Calculated properties

According to OFR2, Zr2VFe3 (R-3m) (at 16 GPa) has a density of states within about 0.2 eV of the Fermi level of 0.828 states/eV per atom, a spin polarisation near the Fermi level of -20.36 % and a largest spin moment on one atom of 0.853 μB.
According to HSE06+BSE, Si2N2O (Cmc21) (-4.5% biaxial strain in the (010) plane, other dimensions held) has a binding energy of the lowest direct exciton of 0.614 eV, an energy of the lowest bright exciton of 6.962 eV and a refractive index at 589 nm with excitons of 1.918. In the lab, unstrained Si2N2O (sinoite, Cmc21) shows a refractive index of 1.855 (at 589 nm, middle principal value).